Crystal & Symmetry & Case & Method & Remark & Result & experiment \\
\hline
ZrTiSe4 & - & sheet, +1.6% biaxial strain in its plane & PET-OMat-S (machine-learned potential) & - & strain-induced change in total energy 4.321 meV/atom; average in-plane stress σ$_{2D}$ (+ tensile, − compressive) 1.074 N/m & - \\
monoclinic Hf-Zr-Cu compound HfZr$_3$Cu$_2$ & P2/m & - & PET-OMat-S (machine-learned potential) & - & average volume per atom 19.2 Å^3/atom & - \\
trigonal W$_2$S$_3$Se & P3m1 & (0001) biaxial strain, ε = -2.4% & GFN1-xTB (tight binding) & - & strain-induced change in total energy 15.21 meV/atom; average in-plane stress (σ$_{xx}$ + σ$_{yy}$)/2 (tensile > 0) -6.081 GPa & - \\
hexagonal tungsten niobium selenide (WNbSe$_4$) & P$\bar{6}$m2 & - & DFT-LDA & - & density of states N(E) averaged over approximately E$_F$ ± 0.2 eV 0.468 states/eV per atom & - \\
monoclinic VTiSiGe & Pm & (010) biaxial strain, ε = -0.8% & DFT-LDA & - & average volume per atom 13.7 Å^3/atom & - \\
tetragonal Nb$_4$N$_3$ & - & (110) biaxial strain, ε = +0.75% & PW91 & - & density of states N(E) averaged over approximately E$_F$ ± 0.2 eV 0.416 states/eV per atom & - \\
K3YMn2O6 & Pnnm & - & PBE+U & - & largest local spin magnetic moment μ$_{spin}$ 3.690 Bohr magnetons & - \\
TiNbRu4PtAl3 & Amm2 & - & DFT (r2SCAN) & doubtful & density of states N(E) averaged over approximately E$_F$ ± 0.2 eV 0.212 states/eV per atom & - \\
cubic palladium diantimonide & Pa$\bar{3}$ & -3% [110] uniaxial strain & DFT (PBEsol) & - & ρ 8.668 g/cc; mean NN distance 2.657 angstrom; minimum first-shell distance around Pd 2.643 angstrom; maximum first-shell bond length around palladium 2.699 angstrom; mean transverse normal strain 1.231 % & unstrained PdSb2 (pyrite, Pa-3): density 8.625 g/cm³ (298 K) \\
orthorhombic tantalum niobium oxide (Ta$_3$NbO$_{10}$) & Amm2 & (001) biaxial strain, ε = -0.8% & SevenNet-l3i5 (machine-learned potential) & - & strain-induced change in total energy 1.165 meV/atom; average in-plane stress (σ$_{xx}$ + σ$_{yy}$)/2 (tensile > 0) -1.306 GPa & - \\
monoclinic hafnium zirconium niobium oxide (HfZrNb$_2$O$_8$) & P2 & - & MACE-MPA-0 (machine-learned potential) & without LO-TO splitting & highest-frequency Γ mode without LO–TO splitting 634 cm⁻¹ & - \\
monoclinic cadmium tin oxide (CdSn$_5$O$_6$) & Cm & +0.75% [100] uniaxial strain & PBE+D3(BJ) & - & average volume per atom 17.5 Å^3/atom & - \\
tetragonal cesium sulfide (CsS$_2$) & I4/mmm & - & DFT-LDA & - & theoretical bandgap 0.00 eV & - \\
monoclinic zirconium silicate & P2/c & at a pressure of 1.5 GPa & DFT (PBE) & - & a 5.311 angstrom; unit cell dimension b 5.378 angstrom; c-axis lattice parameter 5.388 angstrom; ρ 4.450 g/cc; mean NN distance 1.822 angstrom; minimum first-shell distance around O 1.773 angstrom & ZrSiO4 (zircon, I41/amd) at ambient pressure: density 4.7 g/cm³ (mineral) \\
LiZnAlF6 & P312 & - & DFT-LDA & - & average electron effective mass 0.57 m_0 & - \\
Pt7Si4 & Imm2 & at 8 GPa & DFT (r2SCAN) & - & density of states N(E) averaged over approximately E$_F$ ± 0.4 eV 0.283 states/eV per atom & - \\